First-principles data

rhombohedral Ga₂AlB₂As₅ in R3m, #160, (11-20) surface, slab thickness = 3.7 Å / PET-OMAD-S (machine-learned potential) / specific surface energy 0.47 J m-2
tetragonal Rb₂Hg₂SnI₄ in I4/mmm, #139, (101) surface, slab thickness = 6.3 Å / r2SCAN meta-GGA / specific surface energy 0.11 J m-2